Computed values

WC-type MoC (+0.75% biaxial strain in the (0001) plane) was studied in DFT (LDA), where its computed band gap equals 0.0 eV. Experimentally, unstrained MoC (NaCl type, Fm-3m) has a band gap of 0 eV (a metal, no gap). Within DFT (PBEsol), MnTiF₆ [R3̄] is found to have a volume of 15 Å³ per atom. Within rVV10, Si₂H₈N₂ [P2₁/c] is found to have a volume of 10 Å³ per atom. Within PBEsol+DMFT, CaTiBr₅ [C2/c] is found to have a largest lasting moment of a d shell in the paramagnet of 1.019 μB and a largest instantaneous moment of a d shell of 1.447 μB. ordered Hf₃Al₀.₅Ga₀.₅N [Amm2] was studied in BEEF-vdW, where its density of states within about 0.2 eV of the Fermi level equals 0.490 states/eV per atom. gamma-Cu₃Sn [Fm3̄m] (at 8 GPa) was studied in AM05, where its computed band gap equals 0.0 eV. Experiment gives Cu3Sn (phase not stated) at ambient pressure a band gap of 0 eV (a metal, no gap). Within evGW@r2SCAN, Ca₃As₂ [P6₃/mmc] is found to have a computed smallest direct gap of 2.915 eV and a median energy of the optical transitions of 5.659 eV. Within TASK, EuPd₃B [Pm3̄m] is found to have a density of states within about 0.2 eV of the Fermi level of 2.298 states/eV per atom, a spin polarisation near the Fermi level of 71.70 % and a largest spin moment on one atom of 6.500 μB. Within hybrid DFT (HSE06), a two-dimensional structure of ordered BiOCl₀.₅Br₀.₅ (+2% biaxial strain in its plane) is found to have a computed band gap of 3.3 eV. Within DFT (PBEsol), ordered In₀.₈Al₀.₂P₀.₆As₀.₄ [I4̄m2] is found to have a hole mass (harmonic mean over directions) of 0.112 m_e, a shear modulus (Hill average) of 32.30 GPa, a Young's modulus (Hill average) of 83.18 GPa, an elastic constant C11 of 115.9 GPa and an elastic constant C12 of 29.57 GPa. Within MACE-MPA-0 (machine-learned potential), MnPd₂In [I4/mmm] (remark: doubtful: it relaxed to a cell whose proportions differ from the given one's by over 8%) is found to have an elastic constant C44 of 74.33 GPa, a Poisson's ratio (Hill average) of 0.353, a longitudinal speed of sound in a polycrystal of 4.358 km/s, a transverse speed of sound in a polycrystal of 2.076 km/s and an elastic Debye temperature of 273.4 K. Within r2SCAN+SOC, Ta₃ZnN [Cmcm] (at 6 GPa) is found to have a density of states within about 0.2 eV of the Fermi level of 0.314 states/eV per atom. Ba4CuPdSi6 [Fmm2] was studied in hybrid DFT (HSE06), where its computed band gap equals 0.0 eV. Within DFT (r2SCAN), Ta₇Ni [I4/mmm] is found to have a volume of 17 Å³ per atom. Within r2SCAN+SOC, Ru₃Ga₂B₂ [Cmmm] (on the lattice of Ru3Al2B2) is found to have a density of states within about 0.2 eV of the Fermi level of 0.417 states/eV per atom. La₃AsS [P2₁/m] was studied in PET-MAD-S 1.6 (machine-learned potential), where its lowest optical phonon at the zone centre (negative if imaginary) equals 67.48 cm⁻¹. C₂₀H₁₀N₂ [P1̄] (at 1.5 GPa) was studied in rVV10, where its mean electron mass equals 2.47 electron masses. Within BEEF-vdW, Sc5AlTe4 [I4/m] (at 0.5 GPa) is found to have a density of states within about 0.2 eV of the Fermi level of 0.546 states/eV per atom. TaW₂S₂Se₄ [P3m1] was studied in rev-vdW-DF2, where its energy of formation equals -0.8 eV per atom. AgAl₃Bi₂Se₂ [P4̄m2] (at 2 GPa) was studied in DFT (r2SCAN), where its volume equals 27 Å³ per atom. Within DFT (PBEsol), La₄Y₃AlO₁₂ [P1̄] (-1.2% biaxial strain in the (100) plane) is found to have an energy relative to the unstrained cell of 3.007 meV/atom and a mean in-plane stress, positive in tension of -2.757 GPa. Within DFT (r2SCAN), PdCoNiAuIn₆ [Pm] (+1.5% biaxial strain in the (001) plane) (remark: doubtful) is found to have an energy relative to the unstrained cell of 4.454 meV/atom. Within SevenNet-0 (machine-learned potential), SmPt2Zn2 [P4/mmm] (+0.8% biaxial strain in the (110) plane) (remark: doubtful: it relaxed to a cell whose proportions differ from the given one's by over 8%) is found to have a volume of 19 Å³ per atom. Co2AlSi [Fm-3m] (spins ferromagnetic) was studied in HSEsol, where its density of states within about 0.4 eV of the Fermi level equals 0.192 states/eV per atom, its spin polarisation near the Fermi level equals 32.41 %, its shear modulus (Hill average) equals 122.6 GPa, its Young's modulus (Hill average) equals 311.2 GPa, its elastic constant C11 equals 368.1 GPa and its elastic constant C12 equals 152.9 GPa.